Simulation summary

missing oxygen atom in amorphous In-Ga-Zn oxide with In, Ga and Zn in the atomic ratio 2:1:2, Fermi level at the conduction band edge, relative to ½O2 by r2SCAN meta-GGA (remark: a learned potential made the glass; not checked against measurements; some of its traps are shallow in r2SCAN, and may ionise in a larger cell) → formation energy spread (1σ) over sites at charge 0 0.35 eV
substitutional fluorine impurity (F_O) in amorphous In-Ga-Zn-O of composition In:Ga:Zn = 1:1:4, Fermi level at Ec, μ referenced to ½E[F2] and ½E[O2] by HSE06 hybrid DFT (remark: a learned potential made the glass; not checked against measurements; some of its traps are shallow in r2SCAN, and may ionise in a larger cell) → formation energy spread (1σ) over sites at charge -1 0.44 eV